Rb2BaIrO5 in Immm was studied in HSE06, where its calculated minimum direct band gap equals 2.02 eV.
tetragonal K4Ni3F10 in I4/mmm, tetragonal was studied in r²SCAN+U, where its dNN(Ni–F) equals 1.99 Å and its dNN(K–F) equals 2.62 Å.
orthorhombic Y2InBi in Cmcm, orthorhombic was studied in r²SCAN+rVV10, where its K0 equals 60 GPa.
triclinic AgV2O6 in P-1, triclinic was studied in r2SCAN, where its hole mass 17° off the c-axis equals 0.56 m_e, its hole effective mass mh* at 17° from the b* axis equals 3.8 m_e and its valence-band hole effective mass at an angle of 6° to a equals 8.6 m_e.
monoclinic Ti6Rh5Zn in C2/m, monoclinic was studied in r2SCAN, where its DOS at EF equals 0.67 per eV per atom.
Within r²SCAN+rVV10, NaLiPaTe3 in Cmcm is found to have a m*_DOS (electrons) of 9.0 m_e, an effective conduction band density of states (300 K) of 6.8e+20 per cm³, a gap to the next-higher conduction band in the same spin channel of 0.00 eV, a mh* (DOS) of 27 m_e, an effective density of states for holes at T = 300 K of 3.6e+21 per cm³ and an E(VB) − E(VB−1) in the spin channel of the valence-band maximum of 0.00 eV.
SrCoIO6 in P312 was studied in r²SCAN shifted to the HSE06 gap, where its index of refraction at 589 nm for light polarized perpendicular to the c-axis equals 2.01 and its nc(589 nm) equals 1.85.
Within r²SCAN+U, monoclinic Ba3U2O7 in C2, monoclinic is found to have a hole effective mass along the b axis of 1.9 m_e and a hole effective mass along [001] of 1.9 m_e.
Within r²SCAN+U, tetragonal Fr2NaNiF6 in I4/mmm, tetragonal is found to have a m*_DOS (electrons) of 7.8 m_e, an effective conduction band density of states (300 K) of 5.4e+20 per cm³, an energy offset to the CBM of the other spin channel of 1.53 eV, an effective mass of holes of 11 m_e, a mh* (DOS) of 7.1 m_e and an effective density of states for holes at T = 300 K of 4.8e+20 per cm³.
Within r2SCAN, orthorhombic Nb3B4 in Immm, orthorhombic is found to have a 44 component of the elastic stiffness tensor in Voigt notation of 238 GPa, a 55 component of the elastic stiffness tensor in Voigt notation of 203 GPa and a 66 component of the elastic stiffness tensor in Voigt notation of 251 GPa.
Within r2SCAN, orthorhombic LiCaVO4 in Cmcm, orthorhombic is found to have a dNN(V–O) of 1.69 Å, a dNN(Li–O) of 2.04 Å and a dNN(Ca–O) of 2.33 Å.
Within r2SCAN, Fr2UTe3O12 in R-3m is found to have an avg. Bader charge (Fr) of 0.92 e, an avg. Bader charge (U) of 2.84 e, an avg. Bader charge (Te) of 3.33 e and an avg. Bader charge (O) of -1.22 e.
tetragonal SrNiPdAs2 in I-4m2, tetragonal was studied in r2SCAN, where its real part of the relative permittivity at 633 nm equals -1.1 and its imaginary permittivity ε″ at 633 nm equals 12.
orthorhombic Ba2ZnSb2 in Ibam, orthorhombic was studied in r²SCAN+rVV10, where its me*[010] equals 0.49 m_e, its electron effective mass along [001] equals 1.1 m_e and its effective mass of electrons along the crystallographic a axis equals 1.7 m_e.
orthorhombic K4IBr2Cl in Imma, orthorhombic was studied in r²SCAN+rVV10, where its electron occupation of the 3p subshell per chlorine atom equals 5.8 and its normalized first moment of the occupied Cl 3p projected density of states about the VBM equals -1.24 eV.
MgAg3Sn in Cmcm was studied in r2SCAN, where its ħω_p (intraband, unscreened) equals 6.15 eV, its minimum unscreened plasma energy over polarizations equals 5.79 eV, its lowest bulk plasmon energy equals 9.67 eV, its −Re(ε)/Im(ε) at a wavelength of 633 nm equals 0.69, its solar-weighted absorptance of an optically thick sample equals 28 % and its light transmittance τv of a 10 nm layer equals 24 %.